We ran transition-state theory on ωB97M-V//r²SCAN+rVV10 on the reaction RuCp2 → Ru(C5H5)* + C5H5* (RuCp2 = bis(cyclopentadienyl)ruthenium) on adsorbate-free amorphous HfO2 (cell footprint 1.19 nm², gas pressure set to 10 Pa) (remark: r2SCAN+rVV10 missed its lab check on sticking probabilities; an approximate top, which may be no true saddle; one patch of a glass that a learned potential made) and found that its activation energy for reaction out of the adsorbed state from the Arrhenius equation at 250 °C is 1.80 eV, its log10 of the rate constant from the adsorbed state in s⁻¹ at 250 °C is -4.4, its log10 of the reverse rate constant in s⁻¹ at 250 °C is -0.6 and its log10(forward TOF / s⁻¹) at 250 °C, without the back reaction is -6.0.